rhombohedral BaLi₄P₂ in R3̄m was studied in HSE06, where its calculated band gap equals 1.35 eV.